Calculated properties

crystal & system & functional & remark & ionization potential [eV] \\
\hline
ZrS2 & sheet, +1.5% uniaxial strain along a shortest lattice vector, other dimensions held & DFT-r2SCAN & - & 6.81 \\
ZrSSe & two-dimensional (2D) nanosheet & DFT (LDA) & - & 5.90 \\
Bi3SbTe6 & sheet, +1% uniaxial strain along a shortest lattice vector & rev-vdW-DF2 & doubtful & 5.43 \\
ZrSnS$_{4}$ & two-dimensional (2D) nanosheet & DFT (LDA) & - & 6.64 \\
InI$_{3}$ (indium(III) iodide) & two-dimensional (2D) nanosheet & DFT-PBE & - & 6.43 \\
TlGaTe$_{2}$ (thallium gallium telluride) & two-dimensional (2D) nanosheet & PBE+SOC & doubtful & 4.67 \\
GeSb$_{2}$Se$_{4}$ & two-dimensional (2D) nanosheet & DFT (LDA) & doubtful & 5.84 \\
ZrNCl & sheet & HSE06@PBE & - & 7.33 \\
WMoTe4 & sheet, +0.8% biaxial strain in its plane & HSE06@PBE & doubtful: the k-points may have missed a band edge, or a crossing of bands & 4.96 \\
CdTeMoO6 & sheet & DFT-r2SCAN & - & 8.33 \\
AuHO$_{2}$ & two-dimensional (2D) nanosheet & PBEsol+D4 & doubtful & 6.40 \\
WMoSe4 & sheet & DFT-PBE & - & 5.16 \\
PbCdBr4 & sheet, -0.5% biaxial strain in its plane & DFT-PBEsol & - & 6.65 \\
W$_{2}$Se$_{3}$Te & two-dimensional (2D) nanosheet, biaxially strained in plane by +1.6% & r2SCAN+SOC & doubtful & 4.75 \\
HfZrTiSe6 & sheet & DFT-PBEsol & - & 5.36 \\
SnSe (tin selenide) & two-dimensional (2D) nanosheet, biaxially strained in plane by -1% & HSE03 & doubtful: the k-points may have missed a band edge, or a crossing of bands & 4.20 \\
GeSe & sheet, -2% biaxial strain in its plane & HSEsol & doubtful: the k-points may have missed a band edge, or a crossing of bands & 4.17 \\
WMoS4 & sheet, +0.75% biaxial strain in its plane & DFT-PBE & - & 5.72 \\
BiSb$_{3}$Se$_{6}$ & two-dimensional (2D) nanosheet & LAK & - & 5.71 \\
Sb$_{2}$S$_{3}$ (antimony trisulfide) & two-dimensional (2D) nanosheet & DFT-PBEsol & - & 5.38 \\
Re2Se3S & sheet, +1.5% biaxial strain in its plane & DFT-HSE06 & doubtful & 5.94 \\
Mo$_{2}$S$_{3}$Se & two-dimensional (2D) nanosheet, biaxially strained in plane by +0.5% & DFT-PBE & doubtful & 5.97 \\
WTe2 & sheet & DFT-HSE06 & - & 4.98 \\
Sb$_{2}$Ge$_{2}$S$_{5}$ & two-dimensional (2D) nanosheet & DFT-r2SCAN & - & 5.65 \\
GaTe (gallium telluride) & two-dimensional (2D) nanosheet & HSE06@PBE & - & 5.67 \\
MnNiCl4 & sheet, on the lattice of CdNiCl4 & DFT-PBEsol & - & 6.17 \\
HSnPO$_{3}$ & two-dimensional (2D) nanosheet, in-plane uniaxial ε = +2.25%, ⊥ shortest lattice translation, other dimensions kept constant & DFT-PBEsol & - & 6.09 \\
CaSnO$_{2}$ & two-dimensional (2D) nanosheet, biaxially strained in plane by -0.8% & HSE06@PBE & - & 4.44 \\
TiF$_{3}$ (titanium trifluoride) & two-dimensional (2D) nanosheet, biaxially strained in plane by -1% & DFT-r2SCAN & - & 5.23 \\
GeSb$_{2}$Se$_{2}$Te$_{2}$ & two-dimensional (2D) nanosheet, biaxially strained in plane by -0.75% & DFT-PBE & doubtful & 5.64 \\
In$_{2}$SeS & two-dimensional (2D) nanosheet, biaxially strained in plane by +2.4% & BLYP & doubtful & 5.88 \\
MnBiSbS$_{4}$ & two-dimensional (2D) nanosheet & DFT-PBEsol & - & 5.39 \\